Compound; Space group; System; Theory; Remark; Result
indium gallium telluride (In2GaTe3); Immm; -; DFT (PBEsol); doubtful: it includes the strain energy of another functional's geometry; formation energy -0.25 eV per atom
MoS3SeW; P3m1; biaxially strained by -1% in the (0001) plane; PBE+D3(BJ); -; strain normal to the (0001) plane 0.360 %
ordered WS1.5Se0.5; -; 2D sheet; DFT (PBEsol); doubtful; mean electron effective mass 0.39 electron masses
potassium tetrafluoroargentate(II) (K2AgF4); I4/mmm; biaxially strained by -0.75% in the (110) plane; DFT (PBEsol); -; "density of states within about 0.2 eV of the Fermi level 0.402 states/eV per atom; energy relative to the unstrained cell 0.353 meV/atom; mean in-plane stress, positive in tension -0.317 GPa"
sodium manganese vanadium fluoride (NaMnVF6); P42nm; biaxially strained by -0.5% in the (001) plane; CHGNet 0.3.0 (machine-learned potential); -; "energy relative to the unstrained cell 0.175 meV/atom; mean in-plane stress, positive in tension -0.431 GPa"
W-Mo-Cu-Al compound WMoCu3Al3; Pmm2; +1.6% strain along [100], no Poisson relaxation; DFT (PBE); -; "mean distance to the nearest neighbour 2.638 Å; shortest distance from Al to its first shell of neighbours 2.638 Å; longest distance from Al to its first shell of neighbours 2.867 Å"
scandium indium aluminum nitride (Sc2InAlN4); Pmmm; biaxially strained by -0.75% in the (001) plane; DFT (PBEsol); -; theoretical band gap 0.74 eV
Au2CoSn; P-6m2; -; PET-OMat-S (machine-learned potential); "not the ground state; doubtful: it relaxed to a cell whose proportions differ from the given one's by over 8%; without LO-TO splitting"; highest zone-center phonon frequency 158 cm⁻¹